reaction [Al(NO3)(H2O)5]²⁺ ⇌ [Al(NO3)(OH)(H2O)4]⁺ + H⁺ in aqueous solution, ligand, in any protonation state: nitrate by r2SCAN-D4/SMD//B3LYP-D4 with no outer waters and a literature proton hydration energy (remark: the same calculation in ωB97M-V/SMD missed its lab check; the method's mean absolute error on like measurements is 4.0 log units) => acid dissociation exponent at 25 °C -1.0
rutile TiO2 with 1 Mg for Ti and 1 O vacancy in 8 formula units, lowest arrangement found, (110) film at +2% biaxial strain, space group P1, the ideal rutile cell's axes a ≤ b by PBEsol (remark: the same calculation in PBEsol on the r2SCAN+rVV10 structure missed its lab check; for one orientation of the dopants) => optical dielectric constant along the a axis 5.73, electronic dielectric constant ε_∞ along b 5.92, ε_∞ (E ∥ c) 6.62
HfF4(100), reaction Hf(PMe3)2* + 4 F* → Hf vacancy + HfF4(PMe3)2(g) at a top Hf atom (originally bonded to 6 F), periodic surface cell, 1.52 nm² in area by rev-vdW-DF2//r2SCAN+rVV10 (remark: not checked against measurements; a state may be metastable) => energy required for desorption of the etch product 2.87 eV
reaction Ru(chd)(CO)2* → Ru(chd)(CO)* + CO* on Ru(0001), chd: 1,3-cyclohexadiene by rev-vdW-DF2 (remark: this method missed its lab check) => forward activation barrier from the adsorbed reactant 0.36 eV
Ti single atom on defective free-standing 1H-MoSe2 monolayer with one missing Mo atom by r2SCAN+rVV10 (remark: this method missed its lab check) => adsorption energy at the most stable site, relative to the isolated atom (positive = bound) 11.43 eV, adsorption energy at the most stable site relative to bulk Ti, negative if more stable than the bulk -6.56 eV, ΔE at the most stable site, relative to an adatom on the defect-free sheet -9.45 eV
adlayer of Cp on Si-terminated hexagonal MoSi2(10-11), slab area 1.07 × 10⁻¹⁴ cm² per cell by rev-vdW-DF2 (remark: the surface itself rearranges) => work function at a coverage of 4.7 per nm² 3.80 eV, average Bader charge per adsorbate at a coverage of 4.7 nm⁻² -1.25 e
Cl-covered Si0.5Ge0.5(001)-2×1, coherently strained to Si (−2.0% in-plane strain), reaction SiH4(g) + Cl* → H* + SiH3Cl(g) (exchange with a surface group; the two bonds swap partners) at a surface Si atom, slab model with a 2.36 nm² lateral cell by transition-state theory on ωB97M-V//r2SCAN+rVV10 with a CCSD(T) cluster correction (remark: not checked against measurements; one random arrangement of the alloy) => log10 of the gas-surface reaction rate in s⁻¹ per free site at a reactant gas pressure of 1 Torr and 400 °C -8.8, log10 of the gas-surface reaction rate in s⁻¹ per free site at a reactant gas pressure of 1 Torr and 600 °C -6.1, log10 of the gas-surface reaction rate in s⁻¹ per free site at a reactant gas pressure of 1 Torr and 800 °C -4.3, log10 of the gas-surface reaction rate in s⁻¹ per free site at a reactant gas pressure of 1 Torr and 1000 °C -3.0
adsorbed Cu monomer on the half-monolayer (2×1) phase of O on W(110) (O in threefold hollow sites) by transition-state theory on r2SCAN+rVV10 (remark: this method missed its lab check on barriers) => single-path hopping rate in the second most favorable direction at 25 °C 3.5e-16 s⁻¹, single-path hopping rate in the second most favorable direction at 100 °C 1.3e-10 s⁻¹, single-path hopping rate in the second most favorable direction at 250 °C 0.00028 s⁻¹, single-path hopping rate in the second most favorable direction at 400 °C 0.90 s⁻¹
cleavage of the Ge-H bond in GeF3-H by aqueous F⁻, microsolvated by 3 extra waters, 1 mol/L etchant, associative route by PBE0-D3(BJ)/SMD//B3LYP-D4 (remark: this method missed its lab check; the change with temperature is unreliable; ωB97M-V's barriers for Ge and SiGe are far above those from measured etch rates) => log10 of the reaction rate per bond in 1/s from the Eyring equation at 80 °C with 1 M etchant -0.1
Mg-doped antipolar orthorhombic Pbca HfO2 with 3.12% Mg on the cation sites and 1.56% charge-compensating O vacancies on the O sites, zero external stress, random alloy modelled by one Hf31MgO63 SQS by r2SCAN+rVV10 (remark: not checked against measurements) => shortest lattice parameter of the pseudocubic cell 4.990 Å, middle pseudocubic lattice parameter 5.059 Å, maximum pseudocubic lattice parameter 5.212 Å
zinc-blende GaAs (F-43m), B migration by the vacancy mechanism, path: the lowest for long-range travel, on Ga's site, paired with a vacancy of Ga, charge -3 by PBEsol (remark: the same calculation in r2SCAN missed its lab check) => migration volume (positive if pressure raises the barrier) 10.0 Å³, lowest slope of migration energy vs. tensile biaxial strain in the (001) plane among hop orientations -90 meV/%, rate of change of the diffusion barrier with equibiaxial tensile strain in the (001) plane, highest value over orientations -12 meV/%, smallest signed change in migration barrier per unit tensile strain over all orientations, uniaxial stress along [110] -78 meV/%, highest change in migration barrier per unit tensile strain over all orientations, uniaxial stress along [110] 0 meV/%
S substituting for Rh at the coincidence interface of RhAl(110) with O-terminated α-quartz SiO2(0001), one solute atom per 1.25 nm², matched at 10:6 surface cells, rotated by 0°, SiO2 strained by 0.9% and -1.1% by PBEsol (remark: not checked against measurements; an idealized interface, with no sites tried inside the SiO2; the partner has distorted) => E_seg at the most stable segregation site, relative to a substitutional site in bulk RhAl (negative if bound) -5.55 eV
isolated system of one neutral nickel atom and one neutral germanium atom, lowest potential curve found, separated-atom asymptote set to zero by scalar-relativistic LDA (remark: not checked against measurements) => interatomic potential energy U(r) at r = 0.6 Å 767.2 eV, interatomic potential energy U(r) at r = 0.7 Å 447.8 eV, interatomic potential energy U(r) at r = 0.8 Å 264.7 eV, interatomic potential energy U(r) at r = 0.9 Å 157.9 eV, interatomic potential energy U(r) at r = 1 Å 92.54 eV, interatomic potential energy U(r) at r = 1.1 Å 54.05 eV
loss of one O atom from adsorbed MoOCl4 to the Mo(110) surface, leaving MoCl4* and O*, at a chlorine precoverage of 5.3 atoms per nm², slab area 1.12 × 10⁻¹⁴ cm² per cell by harmonic transition-state theory on rev-vdW-DF2 (remark: this method missed its lab check on clean surfaces' barriers; the saddle has no imaginary mode on a rigid slab; the layer rearranges into a higher form than its reference, and a lower one may exist; the barrier may be too low, as DFT didn't follow the whole path) => log10 γ (reaction probability per gas-phase collision with the surface, no blocking by the layer, 300 °C) 0.0
Al1 Ir1 (Pm-3m), P interstitial migration, highest-energy transition state of 3D migration, P with 3 Al and 2 Ir neighbors, host Al off-site by r²SCAN (remark: the real crystal is probably full of vacancies, unlike this ideal one) => minimum P-Al distance 2.06 Å, minimum P-Ir distance 2.13 Å, distance from P to the nearest ideal Al lattice site (vacant) 1.18 Å, P hop length 1.44 Å
m-ZrO2(-111) hydroxylated with 4.5 bridging OH nm⁻², reaction Ru(tmm)(CO)3 → RuC7H6O3* (in which its C bonds to the surface's O; Ru(tmm)(CO)3 = tricarbonyl(trimethylenemethane)ruthenium), 10 Pa gas pressure, 1.33 nm² cell by transition-state theory on rev-vdW-DF2//r2SCAN+rVV10 (remark: this method missed its lab check on sticking probabilities; the product can fall back, so it assumes a further step that takes 1 s; with estimated vibrations) => log10 of the net rate per site in s⁻¹ at 150 °C, for this reaction in the absence of competing ones -10.5, log10 of the net rate per site in s⁻¹ at 250 °C, for this reaction in the absence of competing ones -11.2, log10 of the net rate per site in s⁻¹ at 350 °C, for this reaction in the absence of competing ones -11.6, log10 of the net rate per site in s⁻¹ at 450 °C, for this reaction in the absence of competing ones -12.0
gas-phase reaction Ag(Me-amd) → Ag + Me-amd, Me-amd: N,N'-dimethylacetamidinato by PBE0-D3(BJ) => shortest Ag-N bond to the ligand that leaves, measured in the reactant before dissociation 2.251 Å, longest Ag-N contact to the leaving ligand before dissociation, in the reactant 2.256 Å, Wiberg-Mayer bond order to the leaving group (total) 0.65, Bader fragment charge of the leaving ligand before dissociation -0.55 e, electronic dissociation energy to unrelaxed fragments 199 kJ mol⁻¹
amorphous indium gallium zinc oxide with an atomic ratio of In:Ga:Zn = 4:2:3, O atom (bonded to 2 Ga and 1 Zn; 2.61 Å from the defect) at an O vacancy holding one H (charge -1; as H on metal; the missing O was bonded to 2 In and 1 Ga; nearest metals Ga at 1.7 Å, In at 2.1 Å, Zn at 2.7 Å, In at 3.4 Å and Zn at 3.5 Å) by r²SCAN (remark: not checked against measurements; a learned potential made the glass; it may ionize in a larger cell; metals trap two of the electrons, and in HSE06 such forms are almost never as stable as charge +1; includes a lasting rearrangement of the glass; without the cell's charged background, about 0.2 eV higher per unit of positive charge; with the core hole its sign may differ) => O 1s BE shift (initial state only) vs. mean O BE of the defect-free film -0.25 eV, O 1s binding energy shift in the initial-state approximation, relative to the same atom without the defect -0.10 eV
TiN(111) bearing a full monolayer of O on the next N sites, one third of them capped with H, vs. amorphous SiO2 at 4.1 OH/nm², initial uptake of isopropoxodimethylaluminium with no inhibitor, 10 Pa precursor partial pressure by transition-state theory on optB88-vdW//r2SCAN+rVV10 (no better than guessing on published processes) (remark: r2SCAN+rVV10 missed its lab check on sticking probabilities; first steps on ideal surfaces, not a film's selectivity; one patch of a glass that a learned potential made; the reference surface relaxed to a lower form; the slab has a lower form; this approach missed its lab check on selectivity; uptake on SiO2 may be too high) => log10 of the uptake rate on oxidised TiN over that on SiO2 at 150 °C 0.0, log10 of the uptake rate on oxidised TiN over that on SiO2 at 250 °C 0.0, log10 of the uptake rate on oxidised TiN over that on SiO2 at 350 °C 0.0
gallium monophosphide (F-43m), B_Ga at the ISF on the (111) plane, charge q = 0, vs. the same site in the bulk crystal by PBEsol on rescaled r2SCAN geometries (VASP) (remark: not checked against measurements) => E_seg (hexagonal stacking, 0.4 Å from the fault midplane toward the cation face) 0.040 eV, site energy at 2.8 Å from the fault center toward the anion face (hexagonal stacking) 0.062 eV, site energy at 3.6 Å from the fault center toward the cation face (cubic stacking) -0.010 eV
CsCl-type ScAl(110) under a thin melt-quenched Al2O3 layer, layer of 51 atoms per nm², mean of 2 samples, 128 Å² surface cell by PBEsol + Boltzmann transport (remark: the same calculation in r2SCAN missed its lab check on pure metals; a learned potential made the layer; the bare face reconstructs in this cell) => 1 − p, with p the Fuchs specularity parameter (0 for specular reflection) 0.447, current-direction-averaged slope of film resistivity versus inverse thickness per surface, thick-film limit 16.95 μΩ cm nm, thickness-normalized surface resistivity contribution, Δρ·t per surface, thick film, [001] current direction 16.77 μΩ cm nm, thickness-normalized surface resistivity contribution, Δρ·t per surface, thick film, [1-10] current direction 17.13 μΩ cm nm
wurtzite BeO (P63mc), C on Be's site, charge -4, C relaxed off the site, like an interstitial beside a vacancy by HSE06 => interatomic distance from C to its 2nd nearest O among the neighbours of C and of its original site 2.77 Å, C–O bond-stretching force constant k (2nd closest O among the neighbours of C and of its original site) 3.4 eV/Å², C–O distance (3rd to 4th nearest O among the neighbors of C and of its initial site) 2.94 Å, radial force constant for the 3rd to 4th shortest C–O contacts (counting O atoms neighbouring C or its unrelaxed site) 0.4 eV/Å²
amorphous Ga2O3, O atom (bonded to 3 Ga; 2.55 Å from the defect) at interstitial H (charge -1; as H on metal; nearest metals Ga at 1.5 Å, Ga at 2.9 Å, Ga at 2.9 Å, Ga at 3.0 Å and Ga at 3.3 Å) by r²SCAN (remark: not checked against measurements; a learned potential made the glass; usually not the lowest form at this charge; without the cell's charged background, about 0.2 eV higher per unit of positive charge; with the core hole its sign may differ) => O 1s BE shift (initial state only) vs. mean O BE of the defect-free film -0.67 eV, O 1s binding energy shift in the initial-state approximation, relative to the same atom without the defect -0.79 eV
bare TiN(100), tricarbonyl(trimethylenemethane)ruthenium adsorbed on a full inhibitor layer of aniline (bound by aniline → C6H6N* + ½ H2; 4.5 per nm²), 1.78 nm² cell, gas at 10 Pa by transition-state theory on rev-vdW-DF2//r2SCAN+rVV10 (remark: not checked against measurements; its electronic state is in doubt; with estimated vibrations) => log10 of the fractional coverage of physisorbed or chemisorbed intact molecules in equilibrium with the gas at 250 °C, not counting reactions -11.1